compound  space group  system  functional  density of electronic states g(E) within roughly 0.4 eV on either side of the Fermi level [states/eV per atom]
rhombohedral PtAgBi2O6 (platinum silver bismuth oxide)  R3, no. 146  neutral B interstitial (B_i), 30-atom cell  DFT (PBEsol)  0.047